Calculations on Mg on In's site in bixbyite In2O3 [Ia-3] (charge 0, spin 1/2, on the In site with 6 O at a mean 2.19 Å, about C2 symmetry, nucleus: In with 6 O at 2.17 to 2.23 Å, 4.74 Å from the atom with the most spin, mean of 2 alike) with HSE06 (remark: a lower, rearranged state exists; the isotropic part lacks core polarization) yield a smallest-magnitude principal value of the ¹¹⁵In hyperfine tensor of -9.19 MHz, an indium-115 hyperfine tensor eigenvalue with the second-largest absolute value of -9.94 MHz and a ¹¹⁵In HFC tensor principal value of greatest magnitude of -10.0 MHz.